Computed values

Q: What does r2SCAN+rVV10 give for CaTl2Br4 [#55]?
A: The VB1–VB2 splitting is 0.00 eV.

Q: What does DFT (r2SCAN) give for PtNa6As2 [#166]?
A: The VB1–VB2 splitting is 0.00 eV.

Q: What does r2SCAN+rVV10 give for C7H13NO8 [#4]?
A: The VB1–VB2 splitting is 0.00 eV.

Task: estimate the r2SCAN+rVV10 result for CaSr3Po4 [#65].
Answer: VB1–VB2 splitting 0.00 eV

Q: What does DFT (r2SCAN) give for Co2TaScSb2 [#31]?
A: The VB1–VB2 splitting is 0.15 eV.

Task: estimate the r2SCAN+rVV10 result for K2H2Po [#15].
Answer: VB1–VB2 splitting 0.00 eV

Q: What does DFT (r2SCAN) give for silver yttrium double molybdate [#119]?
A: The VB1–VB2 splitting is 0.77 eV.

Task: estimate the DFT (r2SCAN) result for Fe3Se4S2 [#6].
Answer: VB1–VB2 splitting 0.02 eV

Q: What does DFT (r2SCAN) give for BaSm2O4 [Pnma]?
A: The VB1–VB2 splitting is 0.00 eV.

Task: estimate the r2SCAN+rVV10 result for InLiKBr3 [#11].
Answer: VB1–VB2 splitting 0.33 eV

Task: estimate the r2SCAN+rVV10 result for C18H11F [P21].
Answer: VB1–VB2 splitting 0.00 eV

Task: estimate the r2SCAN+rVV10 result for CdHgBr2 [#166].
Answer: VB1–VB2 splitting 2.02 eV

Task: estimate the DFT (r2SCAN) result for yttrium metaborate [#72].
Answer: VB1–VB2 splitting 0.24 eV

Q: What does r2SCAN+rVV10 give for K2TlBr3 [Immm]?
A: The VB1–VB2 splitting is 1.08 eV.

Q: What does r2SCAN+rVV10 give for PbLi2Cs2Br6 [#12]?
A: The VB1–VB2 splitting is 0.57 eV.

Task: estimate the r2SCAN+rVV10 result for C22H27Cl2NPb [#5].
Answer: VB1–VB2 splitting 0.00 eV

Task: estimate the DFT (r2SCAN) result for DyAsTe [#62].
Answer: VB1–VB2 splitting 0.00 eV

Task: estimate the r2SCAN+rVV10 result for SnAg2BaSe2S2 [#5].
Answer: VB1–VB2 splitting 1.79 eV

Task: estimate the DFT (r2SCAN) result for Zn3SrTl4F12 [#229].
Answer: VB1–VB2 splitting 0.00 eV

Q: What does DFT (r2SCAN) give for Ta2ScRb3O8 [#164]?
A: The VB1–VB2 splitting is 0.00 eV.

Q: What does DFT (r2SCAN) give for Ag2O3 [Fdd2]?
A: The VB1–VB2 splitting is 0.04 eV.

Q: What does DFT (r2SCAN) give for RbScCr2O8 [Pnma]?
A: The VB1–VB2 splitting is 0.00 eV.

Task: estimate the DFT (r2SCAN) result for orthorhombic RbH2AsO4.
Answer: VB1–VB2 splitting 0.00 eV

Q: What does r2SCAN+rVV10 give for silver zinc iodide [#31]?
A: The VB1–VB2 splitting is 0.00 eV.

Q: What does r2SCAN+rVV10 give for SnPbCl4 [#14]?
A: The VB1–VB2 splitting is 0.34 eV.

Task: estimate the DFT (r2SCAN) result for CdBaPH [#166].
Answer: VB1–VB2 splitting 0.00 eV

Task: estimate the r2SCAN+rVV10 result for Li3IBr2 [#44].
Answer: VB1–VB2 splitting 0.36 eV

Q: What does r2SCAN+rVV10 give for AcHICl [#160]?
A: The VB1–VB2 splitting is 0.00 eV.

Task: estimate the r2SCAN+rVV10 result for Ag2RbPSe4 [#23].
Answer: VB1–VB2 splitting 1.06 eV

Q: What does r2SCAN+rVV10 give for C12H14BiBr5N2 [#4]?
A: The VB1–VB2 splitting is 0.00 eV.

Q: What does DFT (r2SCAN) give for Li8N2Se [#109]?
A: The VB1–VB2 splitting is 0.00 eV.

Task: estimate the r2SCAN+rVV10 result for HfRb2I4Br2 [#139].
Answer: VB1–VB2 splitting 0.16 eV